First-principles data

Crystal  Symmetry  Case  Method  Remark  Result
AlGaIn2As4  R3m  neutral Al-on-In antisite defect (site 1 of 2), relative to the pure elements, supercell of 32 atoms  r2SCAN  -  formation energy E_f -0.5 eV
ZrHfC  P3m1  neutral Hf vacancy defect, relative to the pure elements, supercell of 27 atoms  rev-vdW-DF2  doubtful: it includes the strain energy of another functional's geometry  formation energy E_f 4.8 eV
Ba2Se3S  P1  neutral Ba vacancy defect (site 2 of 2), relative to the pure elements, supercell of 36 atoms  r2SCAN  -  formation energy E_f 6.9 eV
Hf2TaTe6  C2/m  sheet, 1 layer  r2SCAN+D3(BJ)  -  average nearest-neighbour interatomic distance 2.840 Å; distance between the outermost atomic planes 3.571 Å; lattice parameter along the a axis 3.872 Å; b lattice parameter 20.14 Å
Zr3Hf3C2N4  P3m1  Ge incorporated on the C sublattice (next to 6 Zr), 1 in every 6 substituted  optB88-vdW  doubtful: it includes the strain energy of another functional's geometry  energy of substitution 3.8 eV
Tl2VCl5F  I4mm  -  SCAN+rVV10  doubtful: it includes the strain energy of another functional's geometry  E_f -1.6 eV/atom
Ga2SeS  Cm  two-dimensional structure, 2-layer stack  rVV10  doubtful  conduction band minimum below the vacuum level 4.3 eV
OsBaF6(11-20) surface  R-3m  7.5 Å thick film  PBEsol  -  maximum site-projected spin moment 1.125 μB